With DFT-r2SCAN, we obtain for PbAlIO6 [P312, #149] a cv at 298 K of 0.353 J g⁻¹ K⁻¹.